Simulation summary

## splitting of Si(OH)F2-OSiH3 (model cluster for SiO2) at its Si–O bond by the HF2⁻ anion together with the NH4⁺ cation in aqueous medium, associative reaction path, 1 M etchant as a preformed complex, 3 added explicit waters
PBE0-D3(BJ)/SMD//B3LYP-D4 results
remark: this method missed its lab check; the change with temperature is unreliable
log10 of the per-bond transition state theory rate in s⁻¹ at 80 °C with 1 M preformed etchant complex: 4.8

## the aqueous cleavage of the Zr-N bond of Zr(OH)3-NHZr(OH)3 (a cluster model of the oxidised surface of a nitride of Zr) by acid hydrolysis with H3O⁺, 3 further explicit waters, etchant at 1 mol/L, hydrolysis
PBE0-D3(BJ)/SMD//B3LYP-D4 results
remark: this method missed its lab check; the change with temperature is unreliable; rough, as its top isn't a saddle; the metal has fewer neighbors than in many solids, so may react far more easily than its film; the metal may hold too few waters; ωB97M-V's barriers on metals are below measured ones; forms with a further bridge, which can be much lower, were left out
log10 of the per-bond transition state theory rate in s⁻¹ at 80 °C in 1 M etchant: 5.9
log10 of the per-bond transition state theory rate in s⁻¹ at 160 °C in 1 M etchant: 7.3

## In-P bond breaking by H2O, with assistance from NH3, in the water-solvated In(OH)2(H2O)-PH2 cluster model of InP, 3 additional explicit water molecules, 1 M etchant, hydrolysis
LC-ωPBE-D3(BJ)/SMD//B3LYP-D4 results
remark: this method missed its lab check; the change with temperature is unreliable; the metal has fewer neighbors than in many solids, so may react far more easily than its film; the metal may hold too few waters; ωB97M-V's barriers on metals are below measured ones
log10 of the per-bond transition state theory rate in s⁻¹ at 80 °C in 1 M etchant: -1.4

## cleavage of the Si–Si bond in the Si cluster model Si(OH)3-SiH3 by aqueous F⁻, 1 further explicit water, etchant at 1 mol/L, associative path
ωB97M-V/C-PCM//B3LYP-D4 results
remark: this method missed its lab check; the change with temperature is unreliable; with so few waters the separated reactants lie too high, so the etchant seems too reactive
log10 of the per-bond transition state theory rate in s⁻¹ at 80 °C in 1 M etchant: 9.9

## reaction in which HF2⁻ cleaves the Zr–N bond of Zr(OH)3-NHZr(OH)3, a model fragment of an oxidised zirconium nitride surface, in an aqueous medium, 3 added explicit waters, c(etchant) = 1 mol/L, via initial addition of the new group to the metal
r2SCAN-D4/SMD//B3LYP-D4 results
remark: this method missed its lab check; the change with temperature is unreliable; rough, as its top isn't a saddle; the metal has fewer neighbors than in many solids, so may react far more easily than its film; the metal may hold too few waters; ωB97M-V's barriers on metals are below measured ones; forms with a further bridge, which can be much lower, were left out
log10 of the per-bond transition state theory rate in s⁻¹ at 80 °C in 1 M etchant: 3.8

## aqueous-phase scission of the Si-O linkage by HF2⁻ in the Si(CH3)2(OH)-OH cluster representing an organosilicate low-κ dielectric, with 3 extra explicit water molecules and 1 M etchant, via an associative route
ωB97M-V/C-PCM//B3LYP-D4 results
remark: this method missed its lab check; the change with temperature is unreliable
log10 of the per-bond transition state theory rate in s⁻¹ at 80 °C in 1 M etchant: 0.9

## HF attack on a GeH3-SiH3 cluster representing SiGe with Ge–Si bond rupture in aqueous medium, direct reaction in 1 M etchant without forming an adduct, 3 extra explicit solvent waters
r2SCAN-D4/SMD//B3LYP-D4 results
remark: this method missed its lab check; the change with temperature is unreliable; ωB97M-V's barriers for Ge and SiGe are far above those from measured etch rates
log10 of the per-bond transition state theory rate in s⁻¹ at 80 °C in 1 M etchant: -12.9

## Si-O bond breaking by H2O, with assistance from H3PO4, in the water-solvated Si(OH)F2-OSi(OH)3 cluster model of SiO2, with 3 extra explicit water molecules and 1 M etchant, via an associative route
LC-ωPBE-D3(BJ)/SMD//B3LYP-D4 results
remark: this method missed its lab check; the change with temperature is unreliable
log10 of the per-bond transition state theory rate in s⁻¹ at 80 °C in 1 M etchant: 2.4
log10 of the per-bond transition state theory rate in s⁻¹ at 160 °C in 1 M etchant: 2.1